monoclinic Mo4S3Se4Te (Pm) was studied in PET-OMAD-S+D3(BJ) (machine-learned potential), where its bulk modulus equals 75 GPa. Within DFT (r2SCAN), tetragonal TaHfBa2O6 (P4/mmm) (remark: doubtful: the k-mesh, or the interpolation on it, may be too coarse) is found to have a density of states within about 0.2 eV of the Fermi level of 0.205 states/eV per atom. Within PET-OMat-S (machine-learned potential), tetragonal MnPb2N2 (I4/mmm) (remark: doubtful: it includes the strain energy of another functional's geometry) is found to have a formation energy of 0.56 eV per atom. Within DFT (r2SCAN), CsKGe2Br6 (Pm) is found to have a mean distance from the K site to its 10 nearest neighbours of 3.676 Å.